Relaxed structures from a DFT study of one Sc atom on free-standing monolayer h-BN with a four-atom hole (one N and its three neighbours) whose 6 rim atoms are replaced by O

They can include metastable forms and reference structures, such as a clean host or a free molecule. Learned potentials proposed many of the starting structures, and made any amorphous part.

A slab (B33N29O6Sc, net moment 1 μB), relaxed in r2SCAN+rVV10:
69
Lattice="14.9964 0 0 -7.4982 12.9873 0 0 0 14" pbc="T T F"
O 6.125 10.758 6.639
O 4.895 12.888 6.639
B 11.27 0.649 6.868
N 11.307 2.116 6.91
N 7.501 8.71 6.911
B 6.212 9.41 6.868
N 8.762 2.145 7.008
B 10.031 2.849 6.964
B 7.501 2.866 7.028
B 12.544 2.852 6.992
N 7.498 4.313 7
N 10.008 4.303 6.975
N 12.511 4.299 7.024
B 6.246 5.039 7.028
B 8.75 5.035 6.983
B 11.251 5.027 7.003
N 6.253 6.491 7.008
N 8.744 6.491 6.976
N 11.245 6.476 7.025
B 7.497 7.238 6.965
B 9.993 7.205 7.004
N 9.993 8.66 7.026
B 8.756 9.413 6.994
B 3.717 0.657 7.129
B 6.248 0.703 7.121
B 8.763 0.698 7.091
N 3.682 2.109 7.118
N 6.233 2.145 7.077
O -1.185 2.201 7.063
O 1.192 2.229 7.125
B 0.005 2.923 7.102
B 2.442 2.866 7.127
B 4.966 2.85 7.091
N -0.002 4.343 7.108
N 2.488 4.308 7.133
N 4.988 4.301 7.077
B -1.256 5.05 7.085
B 3.747 5.035 7.12
B 1.254 5.055 7.139
N -1.253 6.483 7.115
N 3.752 6.476 7.146
B -2.502 7.197 7.086
B 5 7.215 7.09
N -2.496 8.636 7.116
N 4.998 8.651 7.096
B -3.739 9.35 7.087
O -6.17 10.836 7.066
N -3.724 10.789 7.111
B -4.95 11.505 7.105
B -2.479 11.521 7.141
O -4.958 12.881 7.128
N -2.51 12.964 7.135
N 0 12.973 7.147
N 2.507 12.966 7.097
N 1.252 6.487 7.168
B 0.001 7.205 7.165
B 2.506 7.21 7.183
N 0 8.642 7.2
N 2.5 8.644 7.228
B -1.244 9.361 7.166
B 1.255 9.366 7.233
B 3.75 9.384 7.233
N -1.24 10.804 7.17
N 1.252 10.806 7.228
B 0.013 11.528 7.184
B 2.518 11.517 7.234
Sc 6.976 12.668 7.258
N 3.746 10.805 7.356
B 5.035 11.548 7.361

A slab (B33N29O6Sc, net moment 1 μB), relaxed in r2SCAN+rVV10:
69
Lattice="14.9964 0 0 -7.4982 12.9873 0 0 0 14" pbc="T T F"
N 7.496 0.003 0.022
Sc 0.101 0.056 0.012
B 3.709 0.674 0.013
B 6.238 0.719 0.019
B 8.753 0.721 0.022
B 11.284 0.677 0.02
N 3.673 2.121 0.014
N 11.313 2.125 0.017
O -1.194 2.246 0.012
O 1.175 2.23 0.013
N 6.227 2.16 0.017
N 8.76 2.161 0.019
B 2.438 2.876 0.015
B 4.958 2.863 0.016
B 7.494 2.882 0.018
B 10.029 2.865 0.018
B 12.549 2.882 0.015
B -0.011 2.956 0.013
N -2.492 4.323 0.016
N 2.482 4.318 0.018
N 4.983 4.314 0.018
N 7.494 4.327 0.018
N 10.004 4.315 0.017
N -0.003 4.367 0.016
B 3.741 5.043 0.02
B 6.242 5.05 0.019
B 11.247 5.045 0.017
B -1.259 5.071 0.017
B 1.252 5.07 0.019
B 8.746 5.05 0.018
N -1.254 6.502 0.02
N 1.25 6.501 0.023
N 3.75 6.491 0.023
N 6.251 6.507 0.02
N 8.739 6.507 0.017
N 11.242 6.491 0.017
B -2.504 7.213 0.019
B -0.002 7.219 0.023
B 2.5 7.214 0.025
B 5 7.221 0.023
B 9.992 7.219 0.016
B 7.495 7.254 0.018
N -5.001 8.669 0.015
N -2.495 8.651 0.019
N -0.001 8.658 0.025
N 2.493 8.653 0.029
N 5 8.674 0.025
N 7.496 8.736 0.017
B -3.737 9.363 0.016
B -1.248 9.377 0.022
B 1.246 9.378 0.028
B 3.735 9.367 0.028
B 6.227 9.435 0.02
B 8.77 9.428 0.014
O -6.151 10.831 0.011
N -3.718 10.802 0.015
N -1.243 10.821 0.022
N 1.241 10.821 0.028
N 3.717 10.805 0.028
O 6.155 10.847 0.018
B -4.945 11.501 0.012
B -2.483 11.538 0.017
B -0.001 11.547 0.024
B 2.481 11.54 0.027
B 4.941 11.512 0.022
O -4.979 12.891 0.011
O 4.973 12.895 0.018
N -2.518 12.979 0.016
N 2.514 12.981 0.024

A slab (B33N29O6Sc, net moment 1 μB), relaxed in r2SCAN+rVV10:
69
Lattice="14.9964 0 0 -7.4982 12.9873 0 0 0 14" pbc="T T F"
N 7.498 0.002 6.999
Sc 14.931 0.097 6.997
B 3.707 0.675 6.997
B 6.239 0.72 6.999
B 8.756 0.719 6.999
B 11.287 0.674 6.998
N 3.679 2.123 6.997
N 11.32 2.121 6.998
O -1.182 2.235 6.998
O 1.189 2.244 6.998
N 6.232 2.159 6.998
N 8.766 2.159 6.998
B 2.443 2.882 6.998
B 4.962 2.863 6.998
B 7.499 2.881 6.998
B 10.035 2.863 6.998
B 12.554 2.879 6.998
B 0.005 2.958 6.999
N -2.486 4.32 7
N 2.488 4.323 7
N 4.988 4.314 6.999
N 7.499 4.326 6.998
N 10.009 4.313 6.999
N 0 4.368 7.001
B 3.745 5.044 7.001
B 6.246 5.049 6.999
B 8.751 5.049 6.999
B 11.252 5.043 7
B -1.256 5.071 7.001
B 1.255 5.071 7.002
N -1.253 6.502 7.002
N 1.251 6.502 7.003
N 3.751 6.49 7.002
N 6.254 6.505 7
N 8.742 6.506 6.999
N 11.244 6.491 7
B -2.503 7.214 7.002
B -0.001 7.22 7.003
B 2.501 7.213 7.003
B 5.001 7.218 7.001
B 9.993 7.219 6.999
B 7.498 7.253 6.999
N -5.002 8.672 6.999
N -2.496 8.652 7.001
N -0.002 8.659 7.004
N 2.493 8.651 7.004
N 4.998 8.668 7.001
N 7.498 8.733 6.998
B -3.738 9.365 7
B -1.248 9.378 7.002
B 1.245 9.377 7.004
B 3.735 9.363 7.002
B 6.224 9.427 6.999
B 8.767 9.432 6.998
O -6.156 10.84 6.997
N -3.72 10.804 6.998
N -1.244 10.821 7.001
N 1.241 10.821 7.002
N 3.717 10.802 7.001
O 6.149 10.83 6.997
B -4.946 11.507 6.997
B -2.484 11.538 6.999
B -0.001 11.546 7.001
B 2.481 11.537 7.001
B 4.945 11.5 6.999
O -4.982 12.893 6.996
O 4.982 12.891 6.998
N -2.519 12.98 6.998
N 2.517 12.979 6.999
